DFT results

| crystal | system | functional | remark | oxygen-17 quadrupolar coupling C_Q [MHz] |
|---|---|---|---|---|
| reduced-density amorphous InGaZnO4 (ρ = 5.53 g cm⁻³) | O atom (bonded to 3 In and 1 Zn at 2.06 to 2.23 Å), undefected host, quenched structure no. 4 | LAK on r²SCAN geometries | such values missed their lab check; a learned potential made the glass | 3.77 |